First-principles data

When a C atom (in C2H5; bonded to 3 H and C; one of 2 alike) of reacted GaEt3 (split into C2H5Ga (on Ir and O), C2H5 (on O) and C2H5 (on Ir)) on Ir(111), with a quarter layer of O in fcc hollows (2×2) (coverage 0.98 per nm²) is calculated with r²SCAN on r²SCAN+rVV10 geometries (remark: other products may be lower), the ground-state partial charge on C from Bader analysis is -0.01 e, the QTAIM charge of C in the presence of the core hole, including the hole's charge is -1.12 e, the extra electrons in the adsorbate's Bader volumes with the core hole relative to the ground state (overestimate of charge transfer) is 0.57 and the difference between the highest and lowest initial-state C 1s shifts of like atoms is 0.17 eV.